DFT results

## the reaction Al(CH3CH(CH2)CH3)(hfac)* → Al(CH3CH(CH2)CH3)* + hfac* on Al/Cu-terminated θ-CuAl2(101), hfac: hexafluoroacetylacetonate
rev-vdW-DF2 results
remark: this method missed its lab check; the saddle has no imaginary mode on a rigid slab
forward activation barrier from the adsorbed reactant: 1.33 eV

## InGaZnO<sub>4</sub> (amorphous), reaction Ga-O + HBr → Ga-Br + H-O of one molecule with one Ga-O bond, local geometry of one site picked for a low-energy final state: 1.91 Å bond from the attacked Ga (5 O ligands) to the leaving O (bound to 3 Ga, angles to the bond 125° and 131°)
r²SCAN+rVV10 results
remark: a learned potential made the glass; other bonds change too; the molecule falls apart with no barrier; includes a lasting rearrangement of the glass
reaction-energy zero-point correction ΔZPE (free gas and pristine glass as reference): 0.16 eV

## CaF<sub>2</sub> (Fm-3m), lanthanum-hydrogen pair (La<sub>Ca</sub>–H<sub>i</sub>), charge 0, C4v symmetry, local vibrational mode: the highest of 2, mainly a stretch of La-H
DFT-r2SCAN results
proportion of the vibrational mode's kinetic energy localised on the hydrogen of the defect: 0.97
angle between ⟨100⟩ and the displacement of the defect H atom: 2 deg

## monolayer of MoS2, then modified (added O: 8.6 per nm²), recoil ejection of SO from the surface, kick along the outward normal to the group SO as a whole, which has 2 S-O bonds to the surface and whose S lies 3.25 Å below the highest atom, 1.40 nm² cell at 0 K
DFT-r2SCAN results
remark: not checked against measurements
unrelaxed removal energy of neutral SO (all atoms fixed): 4.57 eV

## a-In-Zn-O (cation ratio In:Zn = 1:3), In atom (bonded to 4 O and 1 H; to 5 O without the defect; 2.02 Å from the defect) at an O vacancy holding one H (charge +1; as H on metal; the missing O was bonded to 1 In and 3 Zn; nearest metals Zn at 1.8 Å, In at 2.1 Å, Zn at 2.5 Å, Zn at 2.6 Å and Zn at 2.9 Å)
DFT-r2SCAN results
remark: such values missed their lab check, which had only other elements; a learned potential made the glass; the sign means little, as η is near 1
C_Q(¹¹⁵In): -178 MHz
EFG asymmetry parameter η: 1

## HfO2 (Pca21), N on O's site next to Ta on Hf's site, charge +1, at a 3-fold site of O, C1 symmetry, atom: the defect's N, with 1 Ta, 2 Hf and 4 O as neighbours
DFT-r2SCAN results
maximum eigenvalue of the atom's 3×3 on-site Hessian block (all other atoms frozen): 24.1 eV/Å²
second-largest eigenvalue of the single-atom Hessian (all other atoms frozen): 10.4 eV/Å²
on-site IFC (softest axis, other atoms fixed): 6.82 eV/Å²

## Si(111), with one H on each top Si atom, C atom (in C2H2F3O2; bonded to 3 F and C) of reacted CF3COOH (turned into C2H2F3O2 (with H from the slab, on Si)), coverage 0.87 per nm²
HSE06 ΔSCF on r²SCAN+rVV10 geometries results
remark: other products may be lower
E<sub>B</sub>(C 1s) (adsorbate-free surface E<sub>vac</sub> = 0, calibrated to one experimental line): 297.24 eV

## reaction AlH3(N(CH3)3)* → AlH3* + N(CH3)3* on Al/Sc-terminated Al3Sc(111) precovered with 6.9 Cl per nm², supercell area of 1.16 nm²
r²SCAN+rVV10//rev-vdW-DF2 results
remark: the same calculation in rev-vdW-DF2 missed its lab check on clean surfaces' barriers; an adsorbed state may be short-lived; it may split as it lands; only an estimate, as no saddle converged
forward activation barrier from the adsorbed reactant: 0.83 eV

## amorphous Si<sub>3</sub>N<sub>4</sub> with surface densities of 4.3 F per nm² and 4.3 NH per nm², O atom (bonded to H and C, and to Si of the surface; donating an H bond to N) of intact adsorbed MeOH, surface coverage 0.86 nm⁻²
PBEsol ΔSCF on r²SCAN+rVV10 geometries results
remark: not checked against measurements; one small patch, and a learned potential made the glass; the surface is metastable, as it has a lower form
O 1s core-level shift relative to O bonded to H and C in gas-phase methanol: -0.26 eV

## bare (110) face of GaAs, C atom (bonded to H, 2 C and Zr; one of 5 alike) of intact adsorbed ZrCp(NMe2)3, surface coverage 0.74 nm⁻²
r²SCAN ΔSCF on r²SCAN+rVV10 geometries results
remark: not checked against measurements
carbon 1s core-level binding-energy shift relative to carbon bonded to H, 2 carbon and Zr in gaseous cyclopentadienyltris(dimethylamino)zirconium: -0.14 eV
initial-state part of the C 1s shift (relative to C bonded to H, 2 C and Zr in gaseous ZrCp(NMe2)3): 1.13 eV
final-state (screening) part of the C 1s shift (relative to C bonded to H, 2 C and Zr in gaseous ZrCp(NMe2)3): -1.27 eV

## zinc blende ZnO with Li on 25% of the cation sites and Ga on 25% of the cation sites, stress-free, one quasi-random Zn24Li12Ga12O48 cell
r²SCAN+rVV10 results
effective coordination number of oxygen: 3.8
mean O bond length: 1.923 Å

## a-Ga-Zn-O (cation ratio Ga:Zn = 1:2), O atom (bonded to 1 Ga and 2 Zn; 2.94 Å from the defect) at interstitial H (charge -1; as H on metal; nearest metals Zn at 1.7 Å, Ga at 1.7 Å, Ga at 2.7 Å, Zn at 2.8 Å and Zn at 3.1 Å)
DFT-r2SCAN results
remark: such values missed their lab check; a learned potential made the glass; usually not the lowest form at this charge
¹⁷O C_Q: 4.13 MHz
EFG asymmetry parameter η: 0.45

## Al4Sb3As (P-43m), H on As's site, an ordered alloy
r²SCAN+rVV10 with HSE06 band edges results
remark: a charge may not be stable
lowest stable defect charge state: -2 e

## Ti(cyclo[CCHCHCHCH])Cp adsorbed on Si/Ti-terminated Ti5Si3(0001)
RPBE//rev-vdW-DF2 results
remark: the same calculation in rev-vdW-DF2 missed its lab check; the program warned about an electronic state; an adsorbate's ring lies on the surface, and has nearly left its metal
ΔE<sub>f</sub> (vs. Ti(s), CH<sub>4</sub>(g), H<sub>2</sub>(g)): 10.52 eV

## quartz (SiO<sub>2</sub>) (P3<sub>2</sub>21), hafnium-zirconium pair (HfSi–ZrSi), charge +1, spin 1/2, about C1 symmetry, nucleus: Si with 4 O at 1.60 to 1.62 Å, 3.28 Å from the atom with the most spin
DFT-HSE06 results
remark: the isotropic part lacks core polarization
Fermi-contact hyperfine coupling a for silicon-29: 1.47 MHz
anisotropic ²⁹Si hyperfine constant b (A∥ = a + 2b): -0.43 MHz

## ZrSiO<sub>4</sub> (I4<sub>1</sub>/amd), magnesium incorporated on the silicon sublattice (MgSi)
DFT-HSE06 results
remark: the host's gap may be too narrow
E(2+/+) - E<sub>VBM</sub>: 1.08 eV
E<sub>CBM</sub> - E(2+/+): 5.38 eV

## the reaction 3 HfBr4(g) + 4 NH3(g) → Hf3N4(s) + 12 HBr(g)
RPBE//rev-vdW-DF2 results
remark: this method missed its lab check, putting depositions too far uphill
ΔE<sub>rxn</sub> (electronic): 10.63 eV
Gibbs reaction energy at 200 °C, all gases at 1 bar each: 6.78 eV
Gibbs reaction energy at 300 °C, all gases at 1 bar each: 6.25 eV
Gibbs reaction energy at 400 °C, all gases at 1 bar each: 5.72 eV

## dissociation of adsorbed HCOOH into adsorbed CHOH and O on Rh(211) at an EtCp precoverage of 1.7 nm⁻², supercell area of 1.78 nm²
r²SCAN+rVV10//rev-vdW-DF2 results
remark: the same calculation in rev-vdW-DF2 missed its lab check on clean surfaces' barriers; the slab's lower magnetic state isn't used
forward activation barrier from the adsorbed reactant: 0.88 eV
reverse barrier height, E<sub>b</sub>,rev, from products at infinite separation on the surface: 1.24 eV

## MoCp2Cl2 adsorbed on Mo(110) precovered with 11.4 Si per nm², supercell area of 1.75 nm²
rev-vdW-DF2 results
remark: the surface itself rearranges
shortest Cl–Si bond length between adsorbate and surface: 2.28 Å
longest intra-adsorbate Mo-C bond length: 2.40 Å
longest C–C bond in the adsorbed species: 1.44 Å
longest intra-adsorbate Mo-Cl bond length: 2.57 Å

## CHCOH adsorbed on Al/Cu-terminated η2-CuAl(001) (axes b < c < a)
detailed balance with unit sticking on RPBE//rev-vdW-DF2 results
remark: the same calculation in rev-vdW-DF2 missed its lab check on binding energies
log10 of the desorption rate constant in s⁻¹ at 200 °C: -3.6
log10 of the desorption rate constant in s⁻¹ at 300 °C: 0.1
log10 of the desorption rate constant in s⁻¹ at 400 °C: 2.7

## rhombohedral BaTiO<sub>3</sub> (R3m), platinum incorporated on the barium sublattice (PtBa)
DFT-r2SCAN results
remark: the spin is unsure
N<sub>unpaired</sub> (q = +5): 1
N<sub>unpaired</sub> (q = +4): 0.0
N<sub>unpaired</sub> (q = +2): 0.0
N<sub>unpaired</sub> (q = +1): 1
N<sub>unpaired</sub> (q = 0): 0.0

## W2N (I41/amd), free-standing 0.43 nm thick (100) film, 2 atomic layers, 300 K, current along [010]
PBEsol on rescaled r²SCAN geometries results
remark: not checked against measurements
G<sub>ball</sub>/W: 6.50 G₀/nm
G<sub>ballistic</sub>/A: 1.18 ×10¹⁵ S/m²
ballistic conductance per unit area relative to bulk: 1.28
electrical conductivity normalized to the bulk value for the same constant relaxation time: 1.16

## Al<sub>2</sub>SiO<sub>5</sub> (amorphous), reaction Al-O + H2 → Al-H + H-O of one molecule with one Al-O bond, attack at the Al of one AlO5 unit, on a typical 1.87 Å bond whose leaving O is shared by 4 Al at 84°, 123° and 138° to it
PBE0-D3(BJ) on r²SCAN+rVV10 geometries results
remark: the same calculation in r2SCAN+rVV10 missed its lab check on reaction energies; a learned potential made the glass; other bonds change too; the search is unsure in glasses with a metal
energy change on reaction, starting from the free gas and the gas-free glass (negative when favoured): 2.12 eV

## bare TiN(100), reaction InMe2* → InMe* + Me* (further dissociation; following InMe3 → InMe2* + Me*; the grafted In is bonded to one N of the surface), 1.16 nm² cell
transition-state theory on r²SCAN+rVV10 results
remark: not checked against measurements; its electronic state is in doubt; the reference surface relaxed to a lower form
log10 of the rate constant in s⁻¹ at 100 °C: 11.0
log10 of the rate constant in s⁻¹ at 200 °C: 11.4
log10 of the rate constant in s⁻¹ at 300 °C: 11.6
log10 of the rate constant in s⁻¹ at 400 °C: 11.7